crystal & symmetry & functional & result \\
\hline
Mg$_{4}$Co$_{7}$P$_{6}$ & No. 229 & DFT-r2SCAN & volume 12.0 Å³/atom \\
NaLi$_{10}$Ca$_{4}$NbSi$_{4}$S$_{20}$ & No. 23 & r²SCAN+rVV10 & energy of formation -1.47 eV/atom \\
AgHf$_{8}$C$_{4}$Br$_{8}$ & No. 164 & DFT-PBEsol & net moment 0.00 μB/atom \\
Sr$_{2}$BeSiH$_{2}$ & No. 194 & r²SCAN+rVV10 & volume 18.9 Å³/atom \\